DFT results

Task: estimate the HSE06-D3//r2SCAN+rVV10 result for ZrCl4 adsorbed on bare monoclinic WO3(001) (coverage 0.92 per nm², intact) (remark: not checked against measurements).
Answer: adsorption energy (negative if bound) -1.32 eV

Task: estimate the RPBE-D3//r2SCAN+rVV10 result for Hf(NEtMe)4 adsorbed on GaN(0001), with OH on three in four of the top Ga atoms and H2O on the rest (coverage 0.95 per nm², intact) (remark: not checked against measurements; the slab has an unscreened polarization field; the surface is metastable, as it has a lower form).
Answer: adsorption energy (negative if bound) -0.63 eV

Q: What does r2SCAN+rVV10//rev-vdW-DF2 give for SiH₄ adsorbed on Si-terminated PtSi(011) (axes b < a < c) precovered with 10.1 F per nm² (1.58 nm² cell) (remark: the same calculation in rev-vdW-DF2 missed its lab check on clean surfaces; the surface itself rearranges; the layer rearranges into a lower form than its reference; an adsorbed state may be short-lived; it may split as it lands; the layer has a lower arrangement that the search missed; may include a further rebuilding of the surface)?
A: The adsorption energy (negative if bound) is -0.15 eV and the change in adsorption energy from the clean surface (positive if weaker) is 0.09 eV.

Task: estimate the rev-vdW-DF2//r2SCAN+rVV10 result for AlEt3 adsorbed on aminated monoclinic HfO2(001), with 3.8 bridging NH2 and 3.8 bridging OH per nm² (coverage 0.95 per nm², intact) (remark: not checked against measurements; counts from the monomer, though the vapour can be largely dimers; the surface is metastable, as it has a lower form).
Answer: adsorption energy (negative if bound) -1.44 eV

Q: What does ωB97M-V//r2SCAN+rVV10 give for OH adsorbed on a clean amorphous Al₂O₃ surface (coverage 0.90 per nm², intact) (remark: not checked against measurements; one small patch, and a learned potential made the glass; a bond of the surface opens)?
A: The adsorption energy (negative if bound) is -1.92 eV.

Task: estimate the optB88-vdW//rev-vdW-DF2 result for CH₄(ads) on (Al,Co)-terminated CoAl(110) with Al(CH₃)(ads) already present at 6.6 nm⁻² (0.91 nm² cell) (remark: the same calculation in rev-vdW-DF2 missed its lab check on clean surfaces).
Answer: adsorption energy (negative if bound) -0.14 eV and change in adsorption energy from the clean surface (positive if weaker) 0.01 eV

Task: estimate the rev-vdW-DF2 result for Ir(C₂H₄)₂(acac) on Ir(111) with 7.4 Si atoms nm⁻² preadsorbed (1.61 nm² cell, acac: acetylacetonate) (remark: this method missed its lab check on clean surfaces).
Answer: adsorption energy (negative if bound) -3.14 eV

Q: What does r2SCAN+rVV10//rev-vdW-DF2 give for Al(Me-amd)I2 adsorbed on Al-terminated NiAl(100) (Me-amd: N,N'-dimethylacetamidinate) (remark: the same calculation in rev-vdW-DF2 missed its lab check; a bond is so stretched that an adsorbate may be little more than its pieces)?
A: The adsorption energy (negative if bound) is -3.81 eV and the formation energy (against Al(s), CH4(g), NH3(g), HI(g) and H2(g)) is -2.19 eV.

Task: estimate the RPBE-D3//r2SCAN+rVV10 result for Hf(NEtMe)4 adsorbed on hydroxylated wurtzite ZnO(0001), with 5.6 bridging OH per nm² (coverage 0.69 per nm², intact) (remark: not checked against measurements; the slab has an unscreened polarization field; a bond of the surface opens).
Answer: adsorption energy (negative if bound) -2.81 eV

Q: What does optB88-vdW//rev-vdW-DF2 give for Rh(EtCp)(CO)2 adsorbed on Rh(111) precovered with 10.2 O per nm² (1.57 nm² cell) (remark: the same calculation in rev-vdW-DF2 missed its lab check on clean surfaces)?
A: The adsorption energy (negative if bound) is -2.50 eV.

Q: What does rev-vdW-DF2//r2SCAN+rVV10 give for adsorbed SiH₂Cl₂ on a bare monoclinic ZrO₂ (001) surface (coverage 0.93 per nm², intact) (remark: not checked against measurements; the surface is metastable, as it has a lower form; at best metastable, as a reacted form is lower in r2SCAN+rVV10; a bond of the surface opens)?
A: The adsorption energy (negative if bound) is -1.88 eV.

Task: estimate the r2SCAN+rVV10//rev-vdW-DF2 result for SiHCl₃ on iPr-amd-precovered Ni/Si-terminated NiSi(111) (1.3 iPr-amd/nm²) (1.54 nm² cell, iPr-amd: N,N'-diisopropylacetamidinate) (remark: the same calculation in rev-vdW-DF2 missed its lab check on clean surfaces).
Answer: adsorption energy (negative if bound) -0.51 eV

Q: What does ωB97M-V//r2SCAN+rVV10 give for Co(CO)3(NO) adsorbed on Si(111), with one H on each top Si atom (coverage 0.87 per nm², intact) (remark: not checked against measurements)?
A: The adsorption energy (negative if bound) is -0.34 eV.

Q: What does RPBE//rev-vdW-DF2 give for HMe-amd adsorbed on Co/Si-terminated CoSi2(110) (HMe-amd: N,N'-dimethylacetamidine) (remark: the same calculation in rev-vdW-DF2 missed its lab check)?
A: The adsorption energy (negative if bound) is -0.50 eV and the formation energy (against CH4(g), NH3(g) and H2(g)) is 4.83 eV.

Task: estimate the rev-vdW-DF2 result for AlH3(N(CH3)3) adsorbed on Mo(110) precovered with 3.6 N(CH3)2 per nm² (1.12 nm² cell) (remark: this method missed its lab check on clean surfaces; the layer rearranges into a higher form than its reference, and a lower one may exist; it may split as it lands).
Answer: adsorption energy (negative if bound) -2.25 eV

Q: What does r2SCAN+rVV10//rev-vdW-DF2 give for Al(N(CH3)2)3 adsorbed on Al-terminated RuAl(100) precovered with 16.1 O per nm² (1.61 nm² cell) (remark: the same calculation in rev-vdW-DF2 missed its lab check on clean surfaces; the surface itself rearranges; the layer rearranges into a lower form than its reference; may include a further rebuilding of the surface)?
A: The adsorption energy (negative if bound) is -3.87 eV and the change in adsorption energy from the clean surface (positive if weaker) is -0.75 eV.

Task: estimate the r2SCAN+rVV10//rev-vdW-DF2 result for Al(CH₃)₃ on Al/Sc-terminated Al₃Sc(111) with 7.7 preadsorbed Br atoms/nm² (1.16 nm² cell) (remark: the same calculation in rev-vdW-DF2 missed its lab check on clean surfaces).
Answer: adsorption energy (negative if bound) -0.50 eV

Task: estimate the optB88-vdW//rev-vdW-DF2 result for CH₃CH₂I on Ru(0001) precovered with C6H10 (2,3-dimethylbutadiene) at 1.3 per nm² (1.59 nm² cell, dmbd: 2,3-dimethylbutadiene) (remark: the same calculation in rev-vdW-DF2 missed its lab check on clean surfaces).
Answer: adsorption energy (negative if bound) -1.29 eV

Q: What does r2SCAN+rVV10//rev-vdW-DF2 give for SiHCl₃ on silicon-terminated tetragonal WSi₂(112) with a pre-existing CH₃ coverage of 4.8 per nm² (1.24 nm² cell) (remark: the same calculation in rev-vdW-DF2 missed its lab check on clean surfaces)?
A: The adsorption energy (negative if bound) is -0.30 eV and the change in adsorption energy from the clean surface (positive if weaker) is 0.11 eV.

Q: What does RPBE//rev-vdW-DF2 give for Cu(P(CH3)3)(acac) adsorbed on Al/Cu-terminated η2-CuAl(001) (axes b < c < a) (acac: acetylacetonate) (remark: the same calculation in rev-vdW-DF2 missed its lab check)?
A: The adsorption energy (negative if bound) is -1.33 eV and the formation energy (against Cu(s), CH4(g), H2O(g), PH3(g) and H2(g)) is 6.79 eV.

Q: What does RPBE-D3//r2SCAN+rVV10 give for NO adsorbed on the clean GaAs(110) surface (coverage 0.74 per nm², intact) (remark: the same calculation in r2SCAN+rVV10 missed its lab check)?
A: The adsorption energy (negative if bound) is -0.41 eV.

Task: estimate the r2SCAN+rVV10//rev-vdW-DF2 result for SiH3CH3 adsorbed on Si-terminated tetragonal MoSi2(112) precovered with 3.6 (Cp) per nm² (1.65 nm² cell) (remark: the same calculation in rev-vdW-DF2 missed its lab check on clean surfaces; the search may have missed a lower arrangement of the layer).
Answer: adsorption energy (negative if bound) -0.32 eV

Task: estimate the r2SCAN+rVV10 result for BCl₃ adsorbed on the clean β-Si₃N₄(101̄0) surface (coverage 0.76 per nm², intact) (remark: not checked against measurements; at best metastable, as a reacted form is lower in r2SCAN+rVV10; a bond of the surface opens).
Answer: adsorption energy (negative if bound) -1.16 eV

Task: estimate the RPBE//rev-vdW-DF2 result for NbF₅ on CH₃-covered, Si-terminated NbSi₂(101̄2) (CH₃ coverage 6.5 nm⁻²) (1.53 nm² cell) (remark: the same calculation in rev-vdW-DF2 missed its lab check on clean surfaces; the surface itself rearranges; an adsorbed state may be short-lived; may include a further rebuilding of the surface).
Answer: adsorption energy (negative if bound) 0.12 eV

Task: estimate the r2SCAN+rVV10//rev-vdW-DF2 result for cyclo[C(CH3)CH2CH2CH2CH] adsorbed on Si-terminated HfSi(210) (axes b < c < a) (remark: the same calculation in rev-vdW-DF2 missed its lab check).
Answer: adsorption energy (negative if bound) -1.00 eV and formation energy (against CH4(g) and H2(g)) 4.94 eV

Task: estimate the rev-vdW-DF2//r2SCAN+rVV10 result for HNMe2 adsorbed on α-cristobalite SiO2(101) with 4.9 Cl per nm² (coverage 0.61 per nm², intact) (remark: not checked against measurements).
Answer: adsorption energy (negative if bound) -0.29 eV

Q: What does r2SCAN+rVV10//rev-vdW-DF2 give for SiHCl3 adsorbed on Si-terminated Mo3Si(110) precovered with 8.9 C per nm² (1.35 nm² cell) (remark: the same calculation in rev-vdW-DF2 missed its lab check on clean surfaces; the surface itself rearranges; may include a further rebuilding of the surface)?
A: The adsorption energy (negative if bound) is -0.51 eV.

Q: What does HSE06-D3//r2SCAN+rVV10 give for NO on Cl-terminated Si₀.₅Ge₀.₅(100)-(2×1), with one Cl per dimer atom (coverage 0.82 per nm², intact) (remark: not checked against measurements; the gap nearly closes, so it's sensitive to the cell and method; one random arrangement of the alloy; at best metastable, as a reacted form is lower in r2SCAN+rVV10)?
A: The adsorption energy (negative if bound) is -0.08 eV.

Q: What does rev-vdW-DF2//r2SCAN+rVV10 give for iPrOH adsorbed on fluorinated bixbyite In2O3(111), with 3.4 bridging F per nm² (coverage 0.56 per nm², intact) (remark: not checked against measurements)?
A: The adsorption energy (negative if bound) is -1.27 eV.